- the gas-phase reaction SiBr3N(CH3)2 → SiBr3NCH3 + CH3: rev-vdW-DF2//PBE0-D3(BJ) heat of reaction, ΔH, at 298 K 349.5 kJ mol⁻¹
- 4H-SiC, complex of the O interstitial and the O interstitial, 4H polytype, charge +1, spin 1/2, about Cs symmetry, nucleus: C with 4 Si at 1.86 to 1.93 Å, 2.93 Å from the atom with the most spin: PBEsol on HSE06 geometries (remark: this charge is never the stable one) ¹³C isotropic hyperfine parameter a_iso 12.4 MHz, anisotropic ¹³C HFC A_aniso (A∥ = A_iso + 2A_aniso) 2.63 MHz, spin-up minus spin-down electron count in the atom's Voronoi cell 0.026 electrons
- Ta(NH2)F3_ads → Ta(HF)(NH)F2_ads on TaN(10-11) (ε phase, N surface termination): optB88-vdW//rev-vdW-DF2 (remark: the same calculation in rev-vdW-DF2 missed its lab check) forward activation barrier from the adsorbed reactant 2.09 eV
- gaseous BCl2(NEtMe), name: dichloro(ethylmethylamino)borane: binary-encounter-Bethe (BEB) theory on Hartree-Fock orbitals with an ωB97M-V threshold (remark: not checked against measurements) total cross section for ionization by electron impact at 70 eV 17.4 Å², total cross section for ionization by electron impact at 100 eV 17.0 Å², total cross section for ionization by electron impact at 200 eV 13.4 Å², total cross section for ionization by electron impact at 500 eV 7.85 Å², total cross section for ionization by electron impact at 1000 eV 4.75 Å²
- SiFI2 adsorbed on Si-terminated PtSi(011) (axes b < a < c): RPBE//rev-vdW-DF2 (remark: the same calculation in rev-vdW-DF2 missed its lab check) formation energy relative to HF(g), SiH4(g), HI(g) and H2(g) -2.85 eV
- gaseous Mo(NtBu)H⁻, triplet, anion of: (tert-butylimido)hydridomolybdenum: B2GP-PLYP-D3(BJ)//ωB97X-D3(BJ) (remark: a ground state's spin is unsure; spin-contaminated) quintet–triplet electronic energy gap (E_Q − E_T) 0.20 eV
- aqueous acid–base equilibrium [SeO2(OH)2] ⇌ H⁺ + [SeO3(OH)]⁻: ωB97M-V/SMD//B3LYP-D4 with 12 explicit outer waters (remark: this method missed its lab check; the method's mean absolute error on like measurements is 1.6 log units; a structure keeps a stray imaginary mode; a species often fell apart among outer waters) pKa (25 °C) -3.1, standard reaction free energy ΔG° at 25 °C -17.5 kJ mol⁻¹
- one Rh atom on free-standing monolayer 1H-MoS2 with two S vacancies, one in each face and as close as they can be, at 4% biaxial tension: RPBE on r2SCAN+rVV10 geometries (remark: not checked against measurements; may not be converged; leaving the opening costs more) energy barrier for passing through the monolayer from the landing site 0.77 eV, barrier to cross the sheet from its most stable binding site 0.53 eV
- rutile TiO2 (space group P4_2/mnm, #136), Ti-site vacancy, charge -1, spin 1/2, about C1 symmetry, nucleus: O with 3 Ti at 1.89 to 2.03 Å, 2.46 Å from the atom with the most spin: PBEsol on HSE06 geometries (remark: this charge is never the stable one; the state is in doubt) isotropic hyperfine parameter a for ¹⁷O -10.1 MHz, anisotropic ¹⁷O hyperfine coupling constant b (A∥ = a + 2b) -7.27 MHz, spin-up minus spin-down electron count in the atom's Voronoi cell 0.045 electrons
- diamond-cubic Ge (space group Fd-3m), Ni on Ge's site: HSE06 hybrid DFT (remark: an unsure finite-size correction; spin-orbit coupling matters here, and is left out; less sure for a partly filled d or f shell; this method missed its lab check) acceptor ionization energy (0/-1) 0.14 eV, E_CBM - E(0/-1) 0.62 eV; vs measured: Ge (Fd-3m): defect level above the valence band = 0.223 eV (for Ni, single acceptor, substitutional, 0/-, DLTS), defect level below the conduction band = 0.31 eV (for Ni, acceptor)
- t-ZrO2:Lu (P42/nmc) with 6.25% Lu on the cation sublattice and 1.56% charge-compensating V_O on the O sublattice, 0 GPa, Zr30Lu2O63 quasirandom supercell, single configuration: HSE06 on r2SCAN+rVV10 geometries (remark: not checked against measurements) offset of the highest occupied level from that of the polar Pca2_1 phase, aligned at the anions -0.09 eV, ΔE_C relative to the polar Pca21 phase (aligned at the anions) 0.65 eV
- amorphous multicomponent oxide with In, Ga and Zn cations in a mole ratio of 1:2:1, O atom (neighbours Ga at 1.85 Å (which has 4 O), Ga at 1.87 Å (4 O), In at 2.14 Å (5 O)), quenched sample no. 1, free of defects, convolved with a 1 eV broadening function, energies calibrated on the observed peak of ZnO: r2SCAN with a full core hole (remark: such values missed their lab check; a learned potential made the glass) O K-edge XANES onset energy at σ = 0.25 Mb 532.73 eV, O K-edge XAS intensity-weighted average energy (IWAE, 528–548 eV) 538.33 eV, energy of the sole O K-edge XANES peak 535.8 eV
- dissociative electron attachment to gas-phase MoCl3Br2 yielding Cl⁻ and MoCl2Br2: PBE0-D3(BJ)//ωB97X-D3(BJ) (remark: not checked against measurements) reaction threshold energy from thermochemistry at 0 K -1.67 eV
- Al8Mo3 (space group C2/m, #12), Al-site vacancy, β = 101°: r2SCAN + transition-state theory with r2SCAN vibrations (remark: this method missed its lab check on diffusion in compounds) log10(D_defect,b / cm² s⁻¹) at 300 °C -8.8
- oxygen vacancy in 2:1:3 amorphous In-Ga-Zn oxide (In:Ga:Zn cation ratio): DD-PBE0 + transition-state theory with r2SCAN prefactors (remark: a learned potential made the glass; not checked against measurements) SD over samples of the activation energy for defect diffusion (charge +2, 100–400 °C) 0.27 eV
- (3-aminopropyl)triethoxysilane adsorbed on amorphous SiO2 with 4.1 F per nm², coverage 0.69 per nm², intact: ωB97M-V//r2SCAN+rVV10 (remark: not checked against measurements; one small patch, and a learned potential made the glass; the surface is metastable, as it has a lower form) adsorption energy E_ads (negative = exothermic) -1.35 eV
- vacancy-compensated Mg-doped Pca2₁ HfO2, Mg on 6.25% of cation sites and vacancies on 3.12% of O sites, mechanically free, single Hf30Mg2O62 SQS, monodomain, long axis as 1, polarization as 3, sign of P taken from the fluorite reference: r2SCAN+rVV10 clamped-ion piezoelectric constant e33 0.53 C/m², e33 − e33^(0), with e33^(0) the clamped-ion term -1.38 C/m², C33 at fixed internal atomic coordinates 451 GPa
- bixbyite Dy2O3, Mo replacing Dy, Wyckoff 8a site, 6-fold coordinated by O, mean neighbour distance 2.28 Å: HSE06 hybrid DFT most positive thermodynamically stable charge state 3 e, minimum stable charge state 0.00 e
- a free-standing (-201) film of 6 cation layers cut from β (C2/m) Ga2O3, indexed on a 12.2 × 3.0 × 5.8 Å cell, 2×1 cell, with 1 NH3 taken up on each face per 45 Å² cell: r2SCAN on r2SCAN+rVV10 geometries (remark: not checked against measurements; sensitive to the arrangement of H) size of the vacuum-level shift from one face to the other 0.04 eV
- CH2C* + O* -> CHC* + OH* on Ru (10-15): rev-vdW-DF2 (remark: this method missed its lab check) activation energy relative to the separately adsorbed reactants 1.47 eV
- C on O's site in a stack of amorphous Al2O3 between TiN(001) electrodes, 2.1 Å from the electrode's outer plane at interface 1, at a site bonded to 3 Al + 1 Ti, 8.6×10¹³ per cm²: LAK (remark: one site in one model; includes a wider rearrangement of the stack; not checked against measurements) ΔE_form (Fermi level of the electrode, bulk graphite and O2 molecule references) 6.26 eV
- ZnInGaO4 (space group R3m, #160), Si interstitial: r2SCAN meta-GGA (remark: this charge state isn't settled) distance between Si and its nearest neighbor O in the +2 charge state 1.69 angstrom
- hydrogenated amorphous silicon, with 10% H (modelled as H12Si108), reaction Si-Si + H2O → Si-OH + H-Si of one molecule with one Si-Si bond, at one 2.37 Å bond picked as typical, with the attacked Si bonded to 4 Si, and the leaving Si to 4 Si at angles of 90°, 96° and 116° to the bond: r2SCAN+rVV10 (remark: this method missed its lab check on reaction energies; a learned potential made the glass; some cells of the glass have a lower form) ΔG of reaction at 25 °C, 1 bar per gas 0.56 eV, ΔG of reaction at 400 °C, 1 bar per gas 1.18 eV, ΔG of reaction at 900 °C, 1 bar per gas 1.94 eV
- bare β-Si3N4 (0001) surface, C atom (bonded to 3 H and Si; one of 3 alike) of intact adsorbed SiMe3Cl, adsorbed at a surface density of 0.67 × 10¹⁴ per cm²: PBEsol ΔSCF on r2SCAN+rVV10 geometries (remark: not checked against measurements; the surface is metastable, as it has a lower form; at best metastable, as a reacted form is lower) C 1s binding energy minus that of C bonded to 3 H and one Si in Si(CH3)3Cl gas 0.44 eV
- monoclinic HfO2 (space group P21/c), Nb on Hf's site, charge -1, spin 1, about C1 symmetry, nucleus: Nb with 7 O at 2.11 to 2.28 Å, part of the defect and with the most spin: HSE06 hybrid DFT (remark: transition-metal guests' couplings missed their lab check; the orbital term is left out, and may be large) anisotropic hyperfine constant b of ⁹³Nb (A∥ = a + 2b) 25.8 MHz
- amorphous In-Ga mixed oxide with a molar In-to-Ga ratio of 1:5, O atom (neighbours Ga at 1.79 Å (which has 4 O), Ga at 1.82 Å (4 O); 3.7 Å from the defect) at an O vacancy (charge +2; the missing O was bonded to 4 Ga; nearest metals Ga at 2.2 Å, Ga at 2.2 Å, Ga at 2.5 Å, Ga at 2.7 Å and Ga at 3.5 Å): HSE06 ΔSCF on r2SCAN geometries (remark: not checked against measurements; a learned potential made the glass; without the cell's charged background, about 0.2 eV higher per unit of positive charge) O 1s core-level shift (CLS) from the mean O binding energy in the pristine film -0.92 eV
- loss of one H atom from adsorbed CH3C(CH2)NH2 to the Ni/Si-terminated NiSi(111) surface, leaving CH3C(CH2)NH* and H*: RPBE//rev-vdW-DF2 forward activation barrier from the adsorbed reactant 1.29 eV, TS energy vs. gas-phase reactant 0.11 eV
- vacancy-compensated Be-doped Pca2₁ Hf0.5Zr0.5O2, Be on 3.12% of cation sites and vacancies on 1.56% of O sites, (111) film, -2% biaxial strain, Zr16Hf15BeO63 SQS cell, single domain, axis 1 = long axis, axis 3 ∥ P (fluorite reference): DFT (PBEsol) (remark: not checked against measurements) piezoelectric tensor element e33 -1.70 C/m², piezoelectric tensor element e31 -1.20 C/m², piezoelectric tensor element e32 -1.65 C/m², piezoelectric tensor element e15 -0.20 C/m², piezoelectric tensor element e24 0.73 C/m²
- unsupported (111) nanosheet comprising 5 cationic layers of orthorhombic Pca21-ZrO2, polar along c, each face carrying 1 × 2 Cl in place of 1 O per 46 Å²: LDA on r2SCAN+rVV10 geometries (remark: not checked against measurements) energy of the parent bulk crystal relative to the bulk monoclinic (P21/c) phase 40.1 meV per cation
- amorphous In-Zn oxide (In:Zn = 1:5), O atom (bonded to 4 Zn; 3.41 Å from the defect) at interstitial H (charge -1; as H on metal; nearest metals Zn at 1.6 Å, Zn at 1.9 Å, Zn at 2.4 Å, Zn at 2.4 Å and Zn at 2.9 Å): LAK on r2SCAN geometries (remark: such values missed their lab check; a learned potential made the glass; usually not the lowest form at this charge) oxygen-17 quadrupolar coupling C_Q 2.22 MHz
- single gas-phase pair of neutral Mo and Pt atoms, pair energy minus the sum of the isolated-atom energies, lowest state found: scalar-relativistic LDA (remark: not checked against measurements) pair interaction energy at an interatomic distance of 0.35 Å 10895.7 eV, pair interaction energy at an interatomic distance of 0.4 Å 7478.8 eV, pair interaction energy at an interatomic distance of 0.45 Å 5207.4 eV, pair interaction energy at an interatomic distance of 0.5 Å 3689.5 eV, pair interaction energy at an interatomic distance of 0.6 Å 1995.7 eV, pair interaction energy at an interatomic distance of 0.7 Å 1151.5 eV
- GaN(0001)-(2×2):H with N adatoms, reaction GeH4(g) + H* → GeH3* + H2(g) (exchange with a surface group; the molecule's H atom bonds to the surface group's H atom, and the rest of the molecule stays on the surface) at a surface N adatom, surface cell area 1.05 nm²: HSE06-D3(BJ)//r2SCAN+rVV10 (remark: not checked against measurements) E_a from the adsorbed state 1.76 eV, apparent barrier referenced to separated reactants 1.37 eV, barrier for the back reaction out of an intermediate 2.63 eV, overall barrier height, largest energy difference between any state and a later, higher one, counting desorption 1.76 eV